Computed values

formula	system	functional	remark	result
Si(110), with one H on each top Si atom	tricarbonyl(trimethylenemethane)ruthenium adsorbed, 1.25 nm² cell	transition-state theory on ωB97M-V//r²SCAN+rVV10	not checked against measurements	log10[k_des,mol (s⁻¹)] at 150 °C 12.8
clean (0001) surface of ruthenium	tricarbonyl(trimethylenemethane)ruthenium adsorbed on a full inhibitor layer of (dimethylamino)trimethylsilane (bound by SiMe3(NMe2) → SiC5H14N* + ½ H2; 1.9 per nm²), surface cell area 1.57 nm², p = 10 Pa	transition-state theory on optB88-vdW//r²SCAN+rVV10	not checked against measurements; it binds more strongly between the inhibitors; with estimated vibrations	log10 θ_eq of the intact molecule at 250 °C, neglecting reactions -9.2